Calculated properties

crystal; space group; system; functional; remark; result
ZrCr2AlC2; P63/mmc; using the TiCr2AlC2 cell parameters; PBEsol+DMFT; -; calculated band gap 0.00 eV
TiRuNiSi3; Pm; -; r2SCAN meta-GGA; -; formation energy -0.51 eV per atom
Hf2TiNi4Ge4; Immm; +0.8% axial strain in the [010] direction; HSE06 hybrid DFT; -; "density of states within about 0.4 eV of the Fermi level 0.265 states/eV per atom; energy relative to the unstrained cell 0.564 meV/atom; uniaxial stress, positive in tension 1.631 GPa"
C2H9N11O8; C2/c; pressure: 1.5 GPa; r²SCAN+D3(BJ); doubtful: two programs disagree under rVV10; mean electron effective mass 5.35 electron masses
CaZnAsI; R-3m; +3.6% shear strain between [1-100] and [0001]; HSE06+D3(BJ); -; calculated smallest direct gap 1.542 eV
SrAg2Te2; I4/mmm; -; r2SCAN meta-GGA; -; formation energy -0.80 eV per atom
Ag2O3; Fdd2; +1% (100) biaxial strain; r2SCAN meta-GGA; -; calculated smallest direct gap 0.806 eV
delafossite LaCuO2; R-3m; +1.6% (10-10) biaxial strain, out-of-plane dimension fixed; DD-r²SCANH+SOC; -; calculated smallest direct gap 4.605 eV
V2FeIr9; P4/mmm; -; HSE06 hybrid DFT; not the ground state; volume 13.7 Å³ per atom
WRh3; Pm-3m; -; PBEsol+DMFT; -; "largest lasting moment of a d shell in the paramagnet 0.073 μB; largest instantaneous moment of a d shell 1.276 μB; mass enhancement of the quasiparticles 1.141"
ordered Mg0.8Hg0.2S; R-3m; -; HSE06 hybrid DFT; -; calculated smallest direct gap 2.257 eV
SrCaMg4O6; C2/m; -; rigid-ion Morse (force field); -; volume 12.0 Å³ per atom